According to r²SCAN+rVV10, a surface Ru atom (bonded to 9 Ru, and to C of the adsorbate; 1.1 Å below the adsorbate-free surface's top heavy atom) beside intact adsorbed CO on (0001) face of ruthenium with 25% of its hcp hollows filled by oxygen in a 2×2 superstructure (adsorbate coverage of 0.99 per nm²) has a Ru-Ru bond length (min) of 2.65 angstrom, a largest bond length d(Ru–Ru) of 2.71 angstrom and a distance from surface Ru to the bonded C atom of the adsorbate of 1.89 angstrom.